First-principles data

At the DFT (r2SCAN) level, B in place of Si at the MoSi2(110) (tetragonal) / TaN(0001) (WC-type, N-terminated) coincidence interface (substitutional at the most loosely packed Si site, 0.71 nm² per solute, 4:9 supercell matching, rotation 0.1°, in-plane strain in TaN of 2.8% and 2.5%) (remark: not checked against measurements; an idealized interface, with no sites tried inside the TaN) shows a segregation energy relative to a substitutional site in bulk MoSi2 (negative = favorable segregation) of -0.27 eV. At the DFT-PBEsol level, Cl substituting for Mo at the (103)[010] symmetric tilt grain boundary in C11b MoSi2 (one solute atom per 0.99 nm²) (remark: not checked against measurements) shows an E_seg,min (from a substitutional site in bulk MoSi2, negative if bound) of -0.92 eV.